DFT results

oxygen vacancy in a stack of a-Al2O3 between two TaN(001) electrodes, in a-Al2O3, 5.2 Å from the outermost atomic plane of the electrode at interface 1, coordinated by 3 Al, 8.0×10¹³ cm⁻² / DFT-r2SCAN (remark: one site in one model) / charge state at the electrode's Fermi level 0.00 e / number of Bader electrons that the electrode gains from the defect 0.05 / shortest distance across the vacancy, Al-Al 2.42 Å
substitutional Al_Hf in the a-HfO2-based stack between TiN(001) electrodes, O excess 5.2 nm⁻², in a-HfO2, 9.4 Å from the outermost atomic plane of the electrode at interface 2, coordinated by 7 O, 8.6×10¹³ cm⁻² / LAK (remark: one site in one model) / charge state at the electrode's Fermi level -1 e / number of Bader electrons that the electrode gains from the defect -0.35 / Bader charge of the Al atom 2.59 e
V_O defect in a stack of m-ZrO2(010) sandwiched between TiN(001) electrodes, with added O at an areal density of 5.5 nm⁻², 4-fold Zr-coordinated site in m-ZrO2, 7.1 Å from the electrode's outermost plane at interface 1, 9.2×10¹³ cm⁻² / DFT-r2SCAN (remark: one site in one model; another charge is nearly as low) / charge state at the electrode's Fermi level 1 e / number of Bader electrons that the electrode gains from the defect 0.37 / shortest distance across the vacancy, Zr-Zr 3.60 Å
N occupying one O lattice site in an orthorhombic-phase Hf0.5Zr0.5O2 stack with W(001) contacts on both sides, 7.5×10¹³ defects/cm² in orthorhombic Hf0.5Zr0.5O2, on sites bonded to 1 Hf and 2 Zr, 9.0 Å from the electrode's outermost atomic layer at interface 2 / DFT-HSE06 (remark: one site in one model) / charge state at the electrode's Fermi level -1 e / number of Bader electrons that the electrode gains from the defect -0.21 / length of the N atom's shortest bond, to Zr 2.01 Å / Bader charge of the N atom -1.70 e
H_i in the W(110)-electrode/amorphous HfO2/W(110)-electrode stack with 6.2 nm⁻² of excess O, 7.9 Å from the outermost electrode plane at interface 1, in a-HfO2, 8.8×10¹³ cm⁻² / LAK (remark: one site in one model) / charge state at the electrode's Fermi level -1 e / number of Bader electrons that the electrode gains from the defect -0.41 / Bader charge of the H atom -0.57 e
O vacancy in an Mo(110)-electrode stack of amorphous Al2O3 holding 6.2 more O per nm², in a-Al2O3, 9.6 Å from the outermost atomic plane of the electrode at interface 2, coordinated by 3 Al, 8.9×10¹³ cm⁻² / DFT-HSE06 (remark: one site in one model) / charge state at the electrode's Fermi level 0.00 e / shortest distance across the vacancy, Al-Al 2.48 Å
H_i in an a-HfO2 stack between TaN(001) electrodes with 4.8 O/nm² in excess, 9.6 Å from the outermost electrode plane at interface 1, in a-HfO2, 8.0×10¹³ cm⁻² / DFT-HSE06 (remark: one site in one model) / charge state at the electrode's Fermi level -1 e / number of Bader electrons that the electrode gains from the defect -0.44 / length of the H atom's shortest bond, to Hf 1.95 Å / Bader charge of the H atom -0.56 e
oxygen vacancy in a stack of a-Al2O3 between two TiN(001) electrodes, in a-Al2O3, 8.7 Å from the outermost atomic plane of the electrode at interface 2, coordinated by 3 Al, 8.6×10¹³ cm⁻² / DFT-HSE06 (remark: one site in one model) / charge state at the electrode's Fermi level 0.00 e / number of Bader electrons that the electrode gains from the defect -0.01 / shortest distance across the vacancy, Al-Al 2.94 Å
interstitial-type O defect in an electrode/dielectric/electrode stack of TiN(001) and amorphous SiO2 with 1.7 more O per square nanometre, 6.3 Å from the outermost electrode plane at interface 1, in a-SiO2, 8.6×10¹³ cm⁻² / DFT-r2SCAN (remark: one site in one model) / charge state at the electrode's Fermi level -1 e / number of Bader electrons that the electrode gains from the defect -0.48 / Bader charge of the O atom -0.92 e / length of the O atom's shortest bond, to Si 1.66 Å
O vacancy in an Mo(110)-electrode stack of amorphous SiO2 holding 1.8 more O per nm², in a-SiO2, 9.2 Å from the outermost atomic plane of the electrode at interface 1, coordinated by 2 Si, 8.9×10¹³ cm⁻² / DFT-r2SCAN (remark: one site in one model) / charge state at the electrode's Fermi level 0.00 e / number of Bader electrons that the electrode gains from the defect -0.01 / shortest distance across the vacancy, Si-Si 2.69 Å
F on O's site in a stack of monoclinic HfO2(001) between Ti3AlC(001) electrodes, 8.6 Å from the electrode's outer plane at interface 1, in the monoclinic HfO2, at a site bonded to 3 Hf, 7.5×10¹³ per cm² / DFT-r2SCAN (remark: one site in one model) / charge state at the electrode's Fermi level 1 e / number of Bader electrons that the electrode gains from the defect 0.11 / Bader charge of the F atom -0.81 e / length of the F atom's shortest bond, to Hf 2.18 Å
La_Hf in a-HfO2 between platinum electrodes with (111) surfaces, in a-HfO2, 8.9 Å from the outermost atomic plane of the electrode at interface 2, coordinated by 7 O, 9.9×10¹³ cm⁻² / LAK (remark: one site in one model; run without spin) / charge state at the electrode's Fermi level -1 e / number of Bader electrons that the electrode gains from the defect -0.42 / Bader charge of the La atom 2.25 e